First-principles data

According to DFT (PBEsol), off-center substitutional Cl at the Ru site in ruthenium monosilicide [Pm$\bar{3}$m] (remark: not checked against measurements) has a formation energy relative to the most stable Cl site in the extreme Ru-rich limit, where a native defect has zero formation energy of 1.94 eV, a formation energy relative to the most stable Cl site in the extreme Si-rich limit, where a native defect has zero formation energy of 0.00 eV and a relative formation energy of Cl (most stable site = 0) at chemical potentials midway between the two limits of 0.39 eV.
At the DFT (r2SCAN) level, Cl on Ni's site in Ni5Al3 [Cmmm] (the 2a Ni site, with the a axis shorter than b) (remark: not checked against measurements) shows a formation energy relative to the most stable Cl site in the extreme Ni-rich limit, where a native defect has zero formation energy of 0.81 eV, a formation energy relative to the most stable Cl site in the extreme Al-rich limit, where a native defect has zero formation energy of 0.15 eV and a relative formation energy of Cl (most stable site = 0) at chemical potentials midway between the two limits of 0.36 eV.
According to RPBE, aluminum-site chlorine in RhAl (rhodium aluminide) [Pm-3m] (remark: not checked against measurements) has a formation energy relative to the most stable Cl site in the extreme Rh-rich limit, where a native defect has zero formation energy of 0.00 eV, a formation energy relative to the most stable Cl site in the extreme Al-rich limit, where a native defect has zero formation energy of 1.49 eV and a relative formation energy of Cl (most stable site = 0) at chemical potentials midway between the two limits of 0.00 eV.
According to DFT (r2SCAN), the Cl$_{i}$ defect in molybdenum disilicide [I4/mmm] (remark: not checked against measurements; may not be converged with the cell's size) has a formation energy relative to the most stable Cl site in the extreme Mo-rich limit, where a native defect has zero formation energy of 6.15 eV, a formation energy relative to the most stable Cl site in the extreme Si-rich limit, where a native defect has zero formation energy of 5.78 eV and a relative formation energy of Cl (most stable site = 0) at chemical potentials midway between the two limits of 4.67 eV.
According to DFT (PBEsol), off-center substitutional Cl at the Co site in cobalt monosilicide [P2$_1$3] (remark: not checked against measurements) has a formation energy relative to the most stable Cl site in the extreme Co-rich limit, where a native defect has zero formation energy of 3.92 eV, a formation energy relative to the most stable Cl site in the extreme Si-rich limit, where a native defect has zero formation energy of 0.00 eV and a relative formation energy of Cl (most stable site = 0) at chemical potentials midway between the two limits of 1.89 eV.
According to DFT (r2SCAN), Cl on Al's site in Al3Sc [Pm-3m] (remark: not checked against measurements) has a formation energy relative to the most stable Cl site in the extreme Al-rich limit, where a native defect has zero formation energy of 0.77 eV, a formation energy relative to the most stable Cl site in the extreme Sc-rich limit, where a native defect has zero formation energy of 0.00 eV and a relative formation energy of Cl (most stable site = 0) at chemical potentials midway between the two limits of 0.00 eV.
According to DFT (r2SCAN), Cl on Rh's site in Rh2Si [Pnma] (the 4c Rh site whose nearest neighbor is Si at 2.39 Å) (remark: not checked against measurements) has a formation energy relative to the most stable Cl site in the extreme Rh-rich limit, where a native defect has zero formation energy of 2.93 eV, a formation energy relative to the most stable Cl site in the extreme Si-rich limit, where a native defect has zero formation energy of 0.61 eV and a relative formation energy of Cl (most stable site = 0) at chemical potentials midway between the two limits of 0.83 eV.
According to DFT (PBEsol), off-center substitutional Cl at the Os site in osmium monosilicide [Pm$\bar{3}$m] (remark: not checked against measurements) has a formation energy relative to the most stable Cl site in the extreme Os-rich limit, where a native defect has zero formation energy of 2.61 eV, a formation energy relative to the most stable Cl site in the extreme Si-rich limit, where a native defect has zero formation energy of 0.00 eV and a relative formation energy of Cl (most stable site = 0) at chemical potentials midway between the two limits of 0.32 eV.
At the DFT (PBEsol) level, off-center substitutional Cl at the Lu site in lutetium monosilicide [Cmcm] (remark: not checked against measurements) shows a formation energy relative to the most stable Cl site in the extreme Lu-rich limit, where a native defect has zero formation energy of 6.17 eV, a formation energy relative to the most stable Cl site in the extreme Si-rich limit, where a native defect has zero formation energy of 0.00 eV and a relative formation energy of Cl (most stable site = 0) at chemical potentials midway between the two limits of 2.63 eV.
According to RPBE, interstitial Cl in Mo3Al [Pm-3n] (remark: not checked against measurements) has a formation energy relative to the most stable Cl site in the extreme Mo-rich limit, where a native defect has zero formation energy of 3.24 eV, a formation energy relative to the most stable Cl site in the extreme Al-rich limit, where a native defect has zero formation energy of 2.78 eV and a relative formation energy of Cl (most stable site = 0) at chemical potentials midway between the two limits of 2.47 eV.
At the DFT (PBEsol) level, Cl on Al's site in Al3Nb [I4/mmm] (the 4d Al site, D022 structure) (remark: not checked against measurements) shows a formation energy relative to the most stable Cl site in the extreme Al-rich limit, where a native defect has zero formation energy of 2.94 eV, a formation energy relative to the most stable Cl site in the extreme Nb-rich limit, where a native defect has zero formation energy of 0.00 eV and a relative formation energy of Cl (most stable site = 0) at chemical potentials midway between the two limits of 0.90 eV.
According to RPBE, the Cl$_{i}$ defect in Al$_2$Y [Fd$\bar{3}$m] (remark: not checked against measurements) has a formation energy relative to the most stable Cl site in the extreme Al-rich limit, where a native defect has zero formation energy of 2.41 eV, a formation energy relative to the most stable Cl site in the extreme Y-rich limit, where a native defect has zero formation energy of 1.63 eV and a relative formation energy of Cl (most stable site = 0) at chemical potentials midway between the two limits of 1.24 eV.